At the r2SCAN on r2SCAN+rVV10 geometries level, a surface Ru atom (bonded to 9 Ru, and to N of the adsorbate; 0.1 Å above the adsorbate-free surface's top heavy atom; one of 2 alike) beside intact adsorbed Sn(NMe2)4 on pristine ruthenium (0001) substrate (θ = 0.99 nm⁻²) (remark: partly dissociated, with a bond stretched by over 18%; at best metastable, as a reacted form is lower) shows a Bader charge of Ru (ground state) of 0.17 e and a Bader charge of Ru (with the core hole, counting its charge) of -0.13 e.